DFT results

When a freestanding (11-20)-oriented α-Ga2O3 (corundum structure, R-3c) film 3 cation layers thick (indices based on a 5.0 × 5.0 × 13.4 Å unit cell, bare surfaces) is calculated with r2SCAN+rVV10 (remark: not checked against measurements; it may have no barrier to the lower form; only metastable), the surface excess stress parallel to the cell edge of length 5.33 Å (positive values indicate tension) is 0.76 N/m, the diagonal component of the surface stress tensor perpendicular to the 5.33 Å lattice vector (tension taken as positive) is 2.95 N/m and the absolute off-diagonal component of the surface stress tensor, with one axis along the 5.33 Å cell edge is 1.58 N/m.